Simulation summary

low-density amorphous InGaZnO₄ (5.24 g/cm³), In atom (neighbours O at 2.12, 2.12, 2.15, 2.16 and 2.23 Å; nearest metal Zn at 3.19 Å; 3.91 Å from the defect) at an O vacancy holding one H (charge 0; as H on metal; the missing O was bonded to 1 In and 2 Zn; nearest metals Zn at 1.8 Å, In at 1.9 Å, Zn at 2.1 Å, Zn at 2.5 Å and Zn at 3.2 Å) by DFT-r2SCAN (remark: a learned potential made the glass; this form is never the stable one in HSE06) -> net s spin on the atom (in its PAW sphere) 0.002 electrons, net p spin on the atom (in its PAW sphere) 0.001 electrons, net d spin on the atom (in its PAW sphere) 0.001 electrons